Calculated properties

CsTiO6I [P312] by r2SCAN+D3(BJ) (remark: doubtful) -> hole eff. mass (directional harmonic avg.) 1.960 m_e
PtSn2S4Se2 [Cm, monoclinic], 2D form, 1L by HISS -> theoretical direct band gap 2.551 eV, hole eff. mass (directional harmonic avg.) 0.393 m_e
HRhS2 [Pmn2_1, orthorhombic], 2D form, N = 2 layers by HSE06+D3 -> theoretical direct band gap 1.750 eV
Ga4B2P4SbAs [C222] by MACE-MPA-0 (machine-learned potential) -> longitudinal sound speed in the polycrystalline material 4.930 km/s, polycrystalline shear wave velocity 2.573 km/s, Debye temperature from elastic constants 322.4 K